First-principles data

When Ir3 Mn3 Sn2 in P4mm is calculated with DFT (PBEsol), the magnetic moment per atom is 1.05 μ_B/atom.
When Ba2ZrTiO6 in P4/mmm is calculated with DFT (PBEsol), the lattice parameter a is 5.756 angstrom, the lattice parameter c is 4.106 angstrom, the density is 6.222 g/cm³, the mean nearest-neighbor separation is 2.177 angstrom, the shortest Ba–neighbor distance in the first coordination shell is 2.878 angstrom and the distance from barium to the furthest atom in its first coordination sphere is 2.891 angstrom.
We ran RPBE on HfTiO4 in I-4m2 (+2% uniaxial strain along [001]) (remark: without LO-TO splitting) and found that its maximum zone-center phonon frequency (no LO-TO splitting) is 648 cm-1.
When Co2 Ge1 P1 in P$\bar{6}$m2 is calculated with DFT (PBEsol), the volume is 12.3 Å³/atom.